{"formula": "Cs3TaO8", "sg": "I-42m, tetragonal", "xc": "r2SCAN meta-GGA", "formation energy [eV per atom]": -1.61}
{"formula": "WPt2Si3", "sg": "Pmc2_1, orthorhombic", "xc": "DFT (PBEsol)", "formation energy [eV per atom]": -0.61}
{"formula": "SnSiO4", "sg": "R-3m, rhombohedral", "xc": "DFT-LDA", "remark": "doubtful: it includes the strain energy of another functional's geometry", "formation energy [eV per atom]": -2.21}
{"formula": "Ga4N3As", "sg": "P3m1, trigonal", "xc": "PET-OMat-S (machine-learned potential)", "formation energy [eV per atom]": -0.23}
{"formula": "Co2NiPt2CuAl6", "sg": "Pmm2, orthorhombic", "xc": "DFT-LDA", "remark": "doubtful: it includes the strain energy of another functional's geometry", "formation energy [eV per atom]": -0.68}
{"formula": "Co2FeCd", "sg": "P4/mmm, tetragonal", "xc": "DFT (PBEsol)", "formation energy [eV per atom]": 0.14}
{"formula": "Mo3NbS4Se4", "sg": "P3m1, trigonal", "xc": "PBE+D3(BJ)", "formation energy [eV per atom]": -0.88}
{"formula": "La2Ag4TlCd", "sg": "P4/mmm", "xc": "MACE-MPA-0 (machine-learned potential)", "formation energy [eV per atom]": -0.29}
{"formula": "Sc2Ga2P2SbAs", "sg": "Pmm2, orthorhombic", "xc": "SevenNet-0 (machine-learned potential)", "remark": "doubtful: it relaxed to a cell whose proportions differ from the given one's by over 8%", "formation energy [eV per atom]": -0.54}
{"formula": "PbZnSe2", "sg": "R-3m, rhombohedral", "xc": "r2SCAN+rVV10", "remark": "doubtful: it includes the strain energy of another functional's geometry", "formation energy [eV per atom]": -0.57}
{"formula": "YScSi2O7", "sg": "C2/c", "case": "C2 order with 33% unlike pairs", "xc": "AM05", "remark": "doubtful: it includes the strain energy of another functional's geometry", "formation energy [eV per atom]": -3.18}
{"formula": "TiBiRu2O6", "sg": "R3, rhombohedral", "xc": "rSCAN", "remark": "doubtful: it includes the strain energy of another functional's geometry", "formation energy [eV per atom]": -1.53}